[r2SCAN+U] KGaV2O7 (space group P21/c, monoclinic): atomic volume = 14.9 Å³/atom
[r2SCAN] kyanite (Al2SiO5) (space group P-1, triclinic): ρ_calc = 3.67 g/cm³, decomposition energy ΔE_d (compound minus competing phases) = -6 meV per atom, atomization energy per atom = 6.46 eV/atom [lab value: density = 3.6 g/cm³ (kyanite)]
[r2SCAN] VP2O7 (space group P21/c, monoclinic) (remark: the magnetic order is undecided): magnetization M = 0.10 μ_B/atom
[r2SCAN] Au4Cd3Zn (space group P4/mmm, tetragonal): formation energy from the elements = -0.21 eV/atom
[r2SCAN] BiSbF6 (space group Pmn21, orthorhombic): modulus of rigidity (G) = 12 GPa, Young's modulus = 29 GPa
[r2SCAN] BaSr7Ga4Nb4O24 (space group P3m1, trigonal), (01-11)-oriented surface (remark: perhaps lowered by a distortion): surface energy γ = 1.24 J/m^2
[HSE06, with r2SCAN's spin-orbit correction] SrCd(CN2)2 (space group R-3m, rhombohedral), wavelength: 248, thickness: 2000, diameter: 50, bias: 3, gap: HSE06, bands: semilocal: calculated bandgap of the photodiode absorber = 3.94 eV
[r2SCAN] K2GaAlSn4 (space group P21), (101) surface: IP = 3.31 eV